Calculated properties

Q: What does r2SCAN+rVV10 give for triclinic AlCrFeScTe₆ [P1̄] (remark: the magnetic order is undecided)?
A: The net spin moment is 0.3 Bohr magnetons per atom.

Task: estimate the PBEsol+DMFT at 600 K with a fixed double counting result for LaCoPt4 [P6/mmm] (double counting: fixed, kelvin: 600).
Answer: magnetic-ion character at the poorer band edge in DMFT, set to 0 if gapless or if a wide band determines the gap 0.00 %